Ti₂V₂Ru (space group I4/mmm, no. 139) | DFT-r2SCAN | 3d orbital population per Ti atom (occupied states) 2.9 | titanium 3d band centre (filled states only, Fermi level at zero) -1.87 eV | 3d orbital population per V atom (occupied states) 3.9 | vanadium 3d band centre (filled states only, Fermi level at zero) -1.55 eV | 4d orbital population per Ru atom (occupied states) 7.4 | ruthenium 4d band centre (filled states only, Fermi level at zero) -2.76 eV
ZrP2O7 (space group Pnnm) | DFT-r2SCAN | 4d orbital population per Zr atom (occupied states) 1.7 | band center ε_4d − E_VBM of occupied Zr states -4.10 eV | 3p orbital population per P atom (occupied states) 1.0 | band center ε_3p − E_VBM of occupied P states -5.43 eV | 2p orbital population per O atom (occupied states) 5.0 | band center ε_2p − E_VBM of occupied O states -2.89 eV
Mg₂CuAuAs₂ (space group Pm, no. 6) | DFT-r2SCAN | 4p orbital population per As atom (occupied states) 4.4 | arsenic 4p band centre (filled states only, Fermi level at zero) -3.98 eV
NbAu₃ (space group P4/mmm, no. 123) | DFT-r2SCAN | 4d orbital population per Nb atom (occupied states) 4.3 | niobium 4d band centre (filled states only, Fermi level at zero) -2.47 eV | 5d orbital population per Au atom (occupied states) 9.7 | gold 5d band centre (filled states only, Fermi level at zero) -4.72 eV
Ba₂CaPt₄Sb₃ (space group P4̄m2, no. 115) | r2SCAN+rVV10 | 5p orbital population per Sb atom (occupied states) 3.8 | antimony 5p band centre (filled states only, Fermi level at zero) -3.66 eV
UTeF (space group P6̄m2, no. 187) | DFT-r2SCAN | 6d orbital population per U atom (occupied states) 1.7 | uranium 6d band centre (filled states only, Fermi level at zero) -5.00 eV | 5f orbital population per U atom (occupied states) 3.2 | uranium 5f band centre (filled states only, Fermi level at zero) -0.40 eV | 5s orbital population per Te atom (occupied states) 1.6 | tellurium 5s band centre (filled states only, Fermi level at zero) -11.61 eV
YSc3Mg2 (space group P4/mmm) | DFT-r2SCAN | 4d orbital population per Y atom (occupied states) 2.3 | yttrium 4d band centre (filled states only, Fermi level at zero) -0.86 eV | 3d orbital population per Sc atom (occupied states) 1.9 | scandium 3d band centre (filled states only, Fermi level at zero) -0.83 eV
WPd₁₂Sn₃ (space group P4/mmm, no. 123) | DFT-r2SCAN | 5p orbital population per Sn atom (occupied states) 2.5 | tin 5p band centre (filled states only, Fermi level at zero) -4.53 eV
MnFeSn₄ (space group I422, no. 97) | DFT-r2SCAN | 5p orbital population per Sn atom (occupied states) 2.6 | tin 5p band centre (filled states only, Fermi level at zero) -3.58 eV
C₁₃H₁₇ClN₄O (space group P1̄, no. 2) | r2SCAN+rVV10 | 2p orbital population per C atom (occupied states) 2.7 | band center ε_2p − E_VBM of occupied C states -4.84 eV | 1s orbital population per H atom (occupied states) 0.6 | band center ε_1s − E_VBM of occupied H states -5.32 eV | 2p orbital population per O atom (occupied states) 4.6 | band center ε_2p − E_VBM of occupied O states -3.12 eV
La₄Ni₃Ge (space group Pmm2, no. 25) | DFT-r2SCAN | 4s orbital population per Ge atom (occupied states) 1.3 | germanium 4s band centre (filled states only, Fermi level at zero) -8.43 eV | 4p orbital population per Ge atom (occupied states) 3.0 | germanium 4p band centre (filled states only, Fermi level at zero) -2.27 eV
Rb₄As₃ (space group Cmcm, no. 63) | r2SCAN+rVV10 | 4p orbital population per Rb atom (occupied states) 6.0 | band center ε_4p − E_VBM of occupied Rb states -12.30 eV | 4s orbital population per As atom (occupied states) 1.7 | band center ε_4s − E_VBM of occupied As states -9.95 eV | 4p orbital population per As atom (occupied states) 4.1 | band center ε_4p − E_VBM of occupied As states -1.85 eV